DFT results

Compound; Symmetry; Method; Remark; B/G ratio; Longitudinal sound velocity [km s⁻¹]; Transverse wave speed cT [km s⁻¹]; Mean sound velocity vm [km s⁻¹]; θD [K]; Amorphous limit of the lattice thermal conductivity [W/(m K)]
Mn2CoAl2B2; Cmmm; r2SCAN; metallic, and in good metals electrons carry most of the heat; 1.07; 7.58; 4.88; 5.36; 738; 2.1
Sc4MgIr3; R-3m; r2SCAN; metallic, and in good metals electrons carry most of the heat; 2.13; 4.89; 2.63; 2.94; 337; 0.84
Y2RuRhZn; Imm2; r2SCAN; metallic, and in good metals electrons carry most of the heat; 3.22; 4.57; 2.14; 2.41; 266; 0.68
K2VO(P2O7); P4bm; r2SCAN+U; -; 1.67; 5.93; 3.42; 3.79; 466; 1.2